First-principles data

PBE0-D3(BJ) gives gaseous Sb(OMe)3 a d$_{min}$(Sb-O), central atom to ligand of 1.935 Å, a maximum Sb-O distance between the central atom and its ligands of 1.960 Å, an IAO charge on the central Sb of 1.46 e and a Q$_{Bader}$ of the central Sb of 1.92 e.

optB88-vdW//rev-vdW-DF2 predicts that decomposition of adsorbed HCOOH to adsorbed HCO and adsorbed OH on the Ru(10-11) surface (remark: not checked against measurements) has a ΔE$_{r}$ (each adsorbed species calculated separately) of -1.10 eV.

DD-RSH-CAM gives an Al-for-Si substitution in alpha-Si$_{3}$N$_{4}$ (on the 6c site with 4 N neighbours at a mean 1.73 Å) (remark: a lower state may be missing; the carriers may be the host's own; a charge may not be stable; a further charge may be stable; this method missed its lab check) a most positive stable charge of 1 e.

scalar-relativistic ωB97M-V predicts that an isolated neutral Ne–I atom pair (lowest electronic state found, relative to the separate atoms) (remark: not checked against measurements) has a V(r = 0.2 Å) of 9511.0 eV, a V(r = 0.25 Å) of 5860.7 eV, a V(r = 0.3 Å) of 3886.2 eV, a V(r = 0.35 Å) of 2714.1 eV, a V(r = 0.4 Å) of 1938.2 eV and a V(r = 0.45 Å) of 1400.6 eV.

DD-PBE0 on HSE06 geometries predicts that a B–N defect pair ($\mathrm{B_{C}}$–$\mathrm{N_{C}}$) in 4H-SiC (P6$_{3}$mc) (4H polytype, charge +1, spin 1/2, on the hexagonal site of C and the quasi-cubic site of C, about C1 symmetry, nucleus: Si with 3 C at 1.87 to 1.91 Å and 1 B at 1.98 Å, 1.98 Å from the atom with the most spin) (remark: the isotropic part lacks core polarization) has an A$_{iso}$(²⁹Si) of 0.63 MHz and a ²⁹Si anisotropic hyperfine parameter b (with A∥ = a + 2b) of -10.5 MHz.

scalar-relativistic LDA predicts that an isolated neutral K–K atom pair (lowest electronic state found, head-on collision, by centre-of-mass energy) (remark: not checked against measurements) has a distance of closest approach r$_{0}$ at E = 1000 eV of 0.4673 Å and a distance of closest approach r$_{0}$ at E = 3000 eV of 0.3031 Å.

r2SCAN+rVV10 predicts that MoCl5 adsorbed on a full inhibitor layer of acetic acid (bound by AcOH + OH* → C2H3O2* + H2O; 6.7 per nm²) on amorphous HfO$_{2}$ with 6.7 OH/nm² (1.19 nm² cell) (remark: one patch of a glass that a learned potential made) has a shortest Mo–O distance between the molecule and an inhibitor (Mo in the molecule, O in the inhibitor) of 2.09 Å, a Mo height of the precursor above the pristine layer's top heavy atom of 1.4 Å and a net Bader charge of the adsorbed molecule of -0.16 e.

DD-RSH-CAM predicts that interstitial Zn in 3R-InSe has a nearest-neighbor Zn-Se distance (charge state +2) of 2.40 Å, a nearest-neighbor Zn-Se distance (charge state +1) of 2.68 Å and a nearest-neighbor Zn-Se distance (charge state 0) of 2.63 Å.